First-principles data

Tl$_2$HgPuCl$_6$ (space group R3) by r2SCAN+U => E$_{form}$ -1.48 eV/atom
C5H12ClN (space group P21/c) by r2SCAN+rVV10 => average net Bader charge per C atom 0.24 e, average net Bader charge per H atom 0.07 e, average net Bader charge per N atom -1.29 e, average net Bader charge per Cl atom -0.73 e
Cs$_3$La$_3$HfS$_8$ (space group R-3m) by r2SCAN+rVV10 => valence-band separation E$_{v1}$ − E$_{v2}$ 0.00 eV
Ta$_4$ZnC$_2$As (space group P-6m2) by DFT-r2SCAN => average net Bader charge per Ta atom 1.48 e, average net Bader charge per Zn atom -0.67 e, average net Bader charge per C atom -2.04 e, average net Bader charge per As atom -1.20 e
L12 Fe$_3$Ga (space group Pm-3m) by DFT-r2SCAN => 400–700 nm absorption cross section per volume of a sphere in water in the small-particle limit 15 μm²/μm³, 700–1350 nm absorption cross section per volume of a sphere in water in the small-particle limit 2.8 μm²/μm³
Sr$_2$PdGa$_3$Sn$_4$ (space group P-4m2) by DFT-r2SCAN => DOS(E$_F$) (with SOC) 0.40 per eV per atom
Sc$_4$MgNi$_5$ (space group P4/mmm) by DFT-r2SCAN => Sc 3d contribution to N(E$_F$) in states per eV per Sc atom 0.49, Ni 3d contribution to N(E$_F$) in states per eV per Ni atom 0.42
Mg$_2$Pd$_{13}$ (space group P-1) by DFT-r2SCAN => first-neighbor distance r(Mg–Pd) 2.71 angstrom, Pd–Pd nearest-neighbor distance 2.74 angstrom